Simulation summary

| compound | symmetry | case | theory | remark | result |
|---|---|---|---|---|---|
| Y4AlSe2 | P21/m | neutral Al vacancy, 28-atom cell | LDA | - | mean density of states in a window of roughly ±0.4 eV centred on EF 0.780 states/eV per atom |
| Y2Pt6P | #12 | neutral vacant platinum site (next to 1 P), periodic cell with 36 atoms | r²SCAN | - | mean density of states in a window of roughly ±0.4 eV centred on EF 0.385 states/eV per atom |
| NiAs-type SnCu | - | arsenic on the copper site, site fraction 1/16 | HSE06 | - | mean density of states in a window of roughly ±0.4 eV centred on EF 0.308 states/eV per atom |
| ZnInSn | F-43m | Li substituting for Zn, 1 in 8 | HISS | - | mean density of states in a window of roughly ±0.4 eV centred on EF 0.337 states/eV per atom |
| Ni2AuSn4 | #166 | arsenic on the gold site, site fraction 1/4 | r²SCAN | - | mean density of states in a window of roughly ±0.4 eV centred on EF 0.365 states/eV per atom |
| Cu4TlS3 | P4/mmm | neutral S-on-Tl antisite, 32-atom cell | HSE06 | - | mean density of states in a window of roughly ±0.4 eV centred on EF 0.400 states/eV per atom |
| Rh2O3(II)-type Fe2O3 | - | tin on the iron site, site fraction 1/16 | PBEsol | doubtful: the cell isn't fully relaxed | mean density of states in a window of roughly ±0.4 eV centred on EF 0.784 states/eV per atom; degree of spin polarisation around EF -69.06 %; total spin magnetic moment of the cell 21.97 μ_B; largest local magnetic moment (spin contribution) 3.546 μ_B |
| La2Pt8P | Cm | - | r2SCAN+SOC | - | mean density of states in a window of roughly ±0.4 eV centred on EF 0.438 states/eV per atom |
| Ba2Pd4Sn3Bi | #115 | magnesium on the tin site (4-fold site), site fraction 1/9 | BEEF-vdW | - | mean density of states in a window of roughly ±0.4 eV centred on EF 0.536 states/eV per atom |
| ScCo2C | #180 | neutral vacant carbon site, periodic cell with 36 atoms | PBEsol | - | mean density of states in a window of roughly ±0.4 eV centred on EF 0.889 states/eV per atom; degree of spin polarisation around EF -14.83 %; total spin magnetic moment of the cell 3.297 μ_B; largest local magnetic moment (spin contribution) 0.824 μ_B |
| Sr6IrPt | #163 | neutral platinum antisite on the iridium site, periodic cell with 32 atoms | r²SCAN | - | mean density of states in a window of roughly ±0.4 eV centred on EF 0.597 states/eV per atom |
| Zr3PdZn8 | #8 | neutral vacant zinc site (site 1 of 4), periodic cell with 36 atoms | PBEsol | - | mean density of states in a window of roughly ±0.4 eV centred on EF 0.605 states/eV per atom |
| Y3Cu2Ga7 | #166 | neutral vacant gallium site (6-fold site), periodic cell with 48 atoms | r²SCAN | - | mean density of states in a window of roughly ±0.4 eV centred on EF 0.365 states/eV per atom |
| Ba2SrInO | #123 | neutral vacant barium site, periodic cell with 40 atoms | HSE06 | - | mean density of states in a window of roughly ±0.4 eV centred on EF 0.540 states/eV per atom |
| Nb2MoWO10 | P-4m2 | - | r2SCAN+rVV10 | - | mean density of states in a window of roughly ±0.4 eV centred on EF 0.297 states/eV per atom |
| L10 AuCu | - | - | rev-vdW-DF2 | - | mean density of states in a window of roughly ±0.4 eV centred on EF 0.295 states/eV per atom |
| CoAl6Si2 | #157 | germanium on the silicon site, site fraction 1/12 | rMS-RPBEl | - | mean density of states in a window of roughly ±0.4 eV centred on EF 0.261 states/eV per atom |
| Ti4Ru2NiAl9 | #99 | manganese on the titanium site (site 4 of 4), site fraction 1/8 | PBEsol | - | mean density of states in a window of roughly ±0.4 eV centred on EF 0.696 states/eV per atom; degree of spin polarisation around EF -5.11 %; total spin magnetic moment of the cell 2.062 μ_B; largest local magnetic moment (spin contribution) 2.683 μ_B |
| Al4Zr2C5 | #12 | selenium on the carbon site (next to 6 Zr), site fraction 1/15 | HSE06 | - | mean density of states in a window of roughly ±0.4 eV centred on EF 0.098 states/eV per atom |
| LaYAl2 | Fm-3m | neutral Y-on-La antisite, 32-atom cell | OFR2 | - | mean density of states in a window of roughly ±0.4 eV centred on EF 0.471 states/eV per atom |
| TiSi2 | C2/c | - | SCAN+rVV10 | - | mean density of states in a window of roughly ±0.4 eV centred on EF 0.267 states/eV per atom |
| In4N3P | P3m1 | neutral N vacancy (site 3 of 3), 32-atom cell | HSE06 | - | mean density of states in a window of roughly ±0.4 eV centred on EF 0.123 states/eV per atom |
| Ta6Mo | R-3m | W substituting for Ta (next to 3 Mo and 11 Ta), 1 in 24 | vdW-DF3-opt2 | - | mean density of states in a window of roughly ±0.4 eV centred on EF 1.156 states/eV per atom |
| Ti3IrPdIn3 | #174 | manganese on the titanium site, site fraction 1/9 | r²SCAN | - | mean density of states in a window of roughly ±0.4 eV centred on EF 0.641 states/eV per atom; degree of spin polarisation around EF 5.45 %; total spin magnetic moment of the cell 4.704 μ_B; largest local magnetic moment (spin contribution) 4.144 μ_B |
| Zr2MnIr2CuAl2 | P-4m2 | Pt substituting for Ir (site 1 of 2), 1 in 8 | r²SCAN | - | mean density of states in a window of roughly ±0.4 eV centred on EF 0.406 states/eV per atom |
| RuRh3Al4 | Pmmm | neutral Ru-on-Rh antisite (site 1 of 2), 32-atom cell | MS0 | - | mean density of states in a window of roughly ±0.4 eV centred on EF 0.200 states/eV per atom |
| Pd2PtAl | #123 | - | r2SCAN+rVV10 | - | mean density of states in a window of roughly ±0.4 eV centred on EF 0.700 states/eV per atom |
| Ba4SrGaAl5 | #187 | neutral vacant aluminum site (6-fold site), periodic cell with 33 atoms | r²SCAN | - | mean density of states in a window of roughly ±0.4 eV centred on EF 0.645 states/eV per atom |
| Mo7RuN8 | P3m1 | F substituting for N (site 4 of 4), 1 in 16 | OFR2 | - | mean density of states in a window of roughly ±0.4 eV centred on EF 0.410 states/eV per atom |
| ZrMo3S8 | Imm2 | - | r2SCAN+rVV10+SOC | - | mean density of states in a window of roughly ±0.4 eV centred on EF 0.264 states/eV per atom |
| NbW3S8 | #6 | - | rev-vdW-DF2 | - | mean density of states in a window of roughly ±0.4 eV centred on EF 0.274 states/eV per atom |
| Sc4CS3 | #139 | selenium on the sulfur site (site 2 of 2), site fraction 1/12 | HSE12 | - | mean density of states in a window of roughly ±0.4 eV centred on EF 0.272 states/eV per atom |